First-principles data

| Compound | Symmetry | Method | Remark | Result |
|---|---|---|---|---|
| In2SbP | No. 122 | r2SCAN+rVV10 and r2SCAN | signs depend on the cell's orientation | piezoelectric strain constant d14 1.8 pC/N; piezoelectric strain constant d36 2.6 pC/N |
| CuFeAlO4 | No. 4 | r2SCAN+U and HSE06 | signs depend on the cell's orientation | piezoelectric strain constant d14 -1.1 pC/N; piezoelectric strain constant d16 0.0 pC/N; piezoelectric strain constant d21 0.1 pC/N; piezoelectric strain constant d22 0.4 pC/N; piezoelectric strain constant d23 -0.8 pC/N; piezoelectric strain constant d25 -1.5 pC/N |